Computed values

Q: What does r²SCAN give for the Ba-La-Mg compound BaLa4Mg5 (#123)?
A: The electrons per atom (filled shells, Ba 5p) is 6.0, the band centre from the Fermi level (filled shells, Ba 5p) is -14.19 eV, the electrons per atom (filled shells, La 5d) is 2.8, the band centre from the Fermi level (filled shells, La 5d) is -1.07 eV, the electrons per atom (filled shells, La 4f) is 0.1 and the band centre from the Fermi level (filled shells, La 4f) is -0.58 eV.

Q: What does r²SCAN give for Pt3GaB (P21/m)?
A: The volume is 14 Å³/atom.